Computed values

r2SCAN+U predicts that NiTeO4 (P-421m) has a spin polarisation of a current along its best direction of 0.0 %, a largest altermagnetic splitting of 0.00 eV, a mean altermagnetic splitting of 0.000 eV and a lead of the best altermagnetic order over the best other of -7.6 meV per magnetic atom.